DFT results

According to HSE06 hybrid DFT, a Se_Ga^{0} center (next to 1 Ga, 1 S and 2 Se) in a sheet of ordered GaSe0.5S0.5 (cell size N_atoms = 32) (remark: doubtful) has a VBM depth below vacuum of 5.9 eV.